Task: estimate the rev-vdW-DF2 result for ordered W0.5Mo0.5O3 (P21/m, no. 11) (-2.4% strain along [010], no Poisson relaxation).
Answer: conduction-band effective mass 0.55 m0

Q: What does DFT (LDA) give for TeMo3O12 (Pm, no. 6) (remark: doubtful: it includes the strain energy of another functional's geometry)?
A: The formation enthalpy is -1.8 eV per atom.